DFT results

Compound, Symmetry, Method, Elastic Debye temperature [K]
Ag2AsCs4P, "Amm2, orthorhombic", DFT (PBEsol), 121.8